DFT results

Formula  Symmetry  System  Method  Remark  Result
NaF3  R-3m  -  TASK  doubtful  hole mass (harmonic mean over directions) 7.729 m_e
PtAg3  Pm-3m, no. 221  +2% (111) biaxial strain  DFT (r2SCAN)  -  lattice constant a 4.081 Å; density 12.68 g/cm³; mean distance to the nearest neighbour 2.849 Å; shortest distance from Pt to its first shell of neighbours 2.849 Å; longest distance from Pt to its first shell of neighbours 2.922 Å; strain normal to the (111) plane -1.819 %
SrN3Br  P2_1/m, no. 11  -  DFT (r2SCAN)  -  mean distance from the Br site to its 16 nearest neighbours 3.416 Å
GaBAs2  P-4m2, no. 115  -  DFT (r2SCAN)  doubtful: two programs disagree under PBEsol  lattice thermal conductivity along the c axis at 300 K 49.30 W/(m K)
Be2Zn4Se2TeS3  Cm, no. 8  -  PET-OMat-S (machine-learned potential)  -  transverse speed of sound in a polycrystal 2.774 km/s; elastic Debye temperature 334.8 K
LaO2  C2/m  -  DD-r2SCANH  -  calculated band gap 6.2 eV
HfTiSnO6  P312, no. 149  -  WC  -  hole mass (harmonic mean over directions) 1.148 m_e; highest zone-centre vibration of the computed cell 705.8 cm⁻¹; energy of mixing from Ti2SnO6 and Hf2SnO6 in the P-31m structure 10.39 meV/atom
Ga5Al3Sb7As  Pm  -  TM  doubtful: it includes the strain energy of another functional's geometry  energy of mixing from Ga5Al3Sb8 and Ga5Al3As8 in the Amm2 structure 16.90 meV/atom
InGaAl2Sb2As2  Cm, no. 8  uniaxially strained by +2.4% along [010]  WC  -  calculated smallest direct gap 0.224 eV
Sr4GeTeI2  P2/m, no. 10  uniaxially strained by -3% along [100]  PET-OMAD-S (machine-learned potential)  -  energy relative to the unstrained cell 3.711 meV/atom; uniaxial stress, positive in tension -1.063 GPa
Cd4SSeTe2  R3m  -1% biaxial strain in the (0001) plane  Stillinger-Weber (force field)  -  volume 30 Å³/atom
BiSbTe3  P2_1/m, no. 11  -  r2SCAN+SOC  doubtful: it includes the strain energy of another functional's geometry  formation energy -0.1 eV/atom
BeTe  P4_2/mnm, no. 136  uniaxially strained by -2% along [110]  DFT (PBEsol)  -  energy relative to the unstrained cell 1.531 meV/atom; uniaxial stress, positive in tension -1.032 GPa
W2Pt  I4/mcm, no. 140  -  AM05  without LO-TO splitting  highest zone-center phonon 283 cm-1
NbZr3Ti2N6  P-3m1  -  vdW-DF-cx  doubtful: it includes the strain energy of another functional's geometry  formation energy -2.0 eV/atom
CuScCl4  I-4  -  DFT (r2SCAN)  doubtful: two programs disagree under PBEsol  hole mass (harmonic mean over directions) 7.914 m_e